{"formula": "ScAlO₃ perovskite", "xc": "r²SCAN", "remark": "without LO-TO splitting", "highest optical phonon frequency at Γ [cm⁻¹]": 728}
{"formula": "Be₉C₃N₂", "sg": "I4̄m2", "xc": "HSE06", "calculated band gap [eV]": 2.47}
{"formula": "lanthanum nickel silicide (La₅Ni₂Si₃)", "sg": "Pm", "xc": "r²SCAN", "cell volume per atom [Å³/atom]": 24.7}
{"formula": "gadolinium copper titanium oxide (Gd₇Cu₁₆TiO₃₂)", "sg": "P1", "xc": "r2SCAN+U", "heat of formation [eV/atom]": -1.86}
{"formula": "magnesium zinc beryllium telluride (MgZn₂BeTe₄)", "sg": "Pmn2₁", "case": "carriers: holes", "xc": "HSE06 with spin-orbit coupling where it matters, averaged at 300 K, over all directions", "⟨mh*⟩ (HSE06) [m_e]": 0.55}
{"formula": "nickel bismuth telluride (Ni₂BiTe)", "sg": "P6̄m2", "case": "(112̄1)-oriented surface, slab: large", "xc": "r²SCAN", "fluorine adsorption energy calculated with the r²SCAN functional [eV]": -0.24}
{"formula": "potassium iron aluminum oxide (K₂FeAlO₄)", "sg": "C222₁", "case": "(221)-oriented surface", "xc": "r2SCAN+U", "remark": "may be polar", "surface energy σ [J/m²]": 1.04}
{"formula": "Sc₃SbO₇", "sg": "C222₁", "xc": "PBEsol", "cell volume per atom [Å³/atom]": 11.4}
{"formula": "lanthanum ruthenium osmium silicide (LaRuOsSi₂)", "sg": "Cmme", "case": "(100)-oriented surface", "xc": "r²SCAN", "work function φ [eV]": 2.02}
{"formula": "perovskite NdCuO₃", "sg": "Pnma", "xc": "HSE06", "remark": "4f levels left out", "calculated band gap [eV]": 1.97}
{"formula": "TlCd₂O₂(BO₃)", "sg": "Pbam", "xc": "HSE06", "calculated minimum direct band gap [eV]": 1.85, "calculated band gap with SOC [eV]": 1.84}
{"formula": "Li₈Ba₃Ca₃Si₄N₁₂", "sg": "P2", "xc": "HSE06", "calculated band gap [eV]": 3.05}
{"formula": "Ca3Mg2Se5", "sg": "I-4", "xc": "r2SCAN+rVV10", "calculated density [g/cm3]": 3.97, "energy relative to competing phases [meV atom⁻¹]": 30, "atomization energy per atom [eV/atom]": 4.34}
{"formula": "lithium silver iodide (Li₂AgI₃)", "sg": "Cmc2₁", "xc": "r2SCAN+rVV10", "shear modulus [GPa]": 5, "elastic modulus [GPa]": 13}
{"formula": "Hf₂Zr₂N₅H (001) surface", "sg": "C2", "xc": "PBEsol", "surface energy σ [J/m²]": 1.77}
{"formula": "lithium iron aluminum oxide (Li₂FeAlO₄)", "sg": "C222₁", "xc": "r2SCAN+U", "max. atomic moment [Bohr magnetons]": 3.80, "μ_0M_s [T]": 0.00, "energy change from FM to the most stable non-FM ordering [meV per magnetic atom]": -5}
{"formula": "Sc3Hf11C13", "sg": "R-3m", "xc": "r²SCAN", "remark": "the magnetic order is undecided", "max. atomic moment [Bohr magnetons]": 0.02, "μ_0M_s [T]": 0.03, "absolute DOS spin polarization at EF [%]": 25}
{"formula": "lithium beryllium antimonide (LiBeSb)", "sg": "P4/nmm", "case": "hydrogen in an interstitial position (Hᵢ)", "xc": "the study of a defect (r2SCAN, against HSE06's band edges)", "E_form (mid-gap Fermi level, growth conditions favoring the defect) [eV]": 0.99}
{"formula": "ruthenium aluminum silicide (Ru₃Al₂Si₃)", "sg": "P4̄n2", "xc": "r2SCAN+rVV10", "calculated density [g/cm3]": 6.69, "energy relative to competing phases [meV atom⁻¹]": 65, "atomization energy per atom [eV/atom]": 5.89}
{"formula": "aluminum selenide (Al₂Se₃)", "sg": "P6₁", "case": "(101̄2)-oriented surface", "xc": "r²SCAN", "remark": "perhaps lowered by a distortion", "surface energy σ [J/m²]": 0.42}
{"formula": "Bi₁₂RhTa₂ReO₂₈ (101) surface", "sg": "P1", "xc": "r²SCAN", "surface energy σ [J/m²]": 0.59}
{"formula": "Sc₅ON₄", "sg": "I4/m", "xc": "r²SCAN", "magnetic moment [μB/atom]": 0.00}
{"formula": "Zn2BPN4", "sg": "I-4", "xc": "r²SCAN", "heat of formation [eV/atom]": -0.66}
{"formula": "CsTi₂OTe₂", "sg": "P4/mmm", "xc": "r²SCAN", "shear modulus [GPa]": 32, "elastic modulus [GPa]": 76}